We ran vdW-DF on Mg2CuAlTe4 (space group I-42m, tetragonal) and found that its ΘD (elastic) is 204.6 K.